Simulation summary

Al4FeMn3 [I4/mmm] by r2SCAN meta-GGA -> ΔHf -0.30 eV atom⁻¹
Mg2P2Se6 [C2/m] by r2SCAN+rVV10 -> ΔHf -0.73 eV atom⁻¹
Mn15ZnO4F24 [Cm] by r2SCAN+U -> ΔHf -2.75 eV atom⁻¹
Ni27Si36C [Cm], no spin by r2SCAN meta-GGA -> ΔHf -0.34 eV atom⁻¹
BaMg2 [P63/mmc] by r2SCAN meta-GGA -> ΔHf -0.10 eV atom⁻¹; vs experimental value: formation enthalpy = -6.4 kJ/mol, or -0.022 eV/atom (MgZn2 type (C14), 298 K)
BaAs2S4 [Cc] by HSEsol -> ΔHf -0.81 eV atom⁻¹
CdY4S2 [Cmcm] by r2SCAN meta-GGA -> ΔHf -1.44 eV atom⁻¹
Cu2Ti3O [P4_132] by r2SCAN meta-GGA -> ΔHf -1.03 eV atom⁻¹
Mn6YGe6 [P6/mmm] by r2SCAN meta-GGA -> ΔHf -0.28 eV atom⁻¹
ZnCuS2 [I-42d] by r2SCAN meta-GGA -> ΔHf -0.57 eV atom⁻¹
ZrTe4 [P2_1/m] by r2SCAN meta-GGA -> ΔHf -0.67 eV atom⁻¹
orthorhombic MgLiN by HSE06 hybrid DFT -> ΔHf -0.67 eV atom⁻¹
PdCdO2 [Pmna] by r2SCAN meta-GGA -> ΔHf -0.87 eV atom⁻¹
Y4Ga2O9 [P21/c] by HSE06 hybrid DFT -> ΔHf -3.14 eV atom⁻¹
Zr2HfN4 [Cmcm] by r2SCAN meta-GGA -> ΔHf -1.78 eV atom⁻¹
Sb4TeS2 [R-3m] by r2SCAN+D4 -> ΔHf -0.09 eV atom⁻¹